Computed values

Formula, Case, Functional, Remark, Result
bare rutile TiO2(110), "top Ti atom (originally bonded to 5 O) carrying 4 SCH3 (the surface has 4 H on its O atoms), 1.15 nm² cell", r2SCAN+rVV10, a state may be metastable; sensitive to the slab's thickness, "QTAIM charge of the Ti atom 1.96 e; Q_Bader(ligands, total) -1.71 e; outward displacement Δz of the titanium atom 2.65 Å; shortest Ti-surface bond distance, d_min 2.05 Å; N_b(Ti–surface), remaining 3"
rhombohedral perovskite lanthanum aluminate, Ti_{La} defect, r2SCAN meta-GGA, -, "Q_Bader(Ti), q = +1 2.28 e; Q_Bader(Ti), q = 0 1.97 e; Q_Bader(Ti), q = -1 1.57 e"